ωB97X-D3(BJ) run on protolysis reaction SnCl4(g) + (CH3)3CNH2(g) → Sn((CH3)3CNH)Cl3(g) + HCl(g) finished: ΔS_r(T = 298 K, P = 1 bar) = -14.1 J/(mol K), vibrational zero-point term in Δ_rH = -12.3 kJ mol⁻¹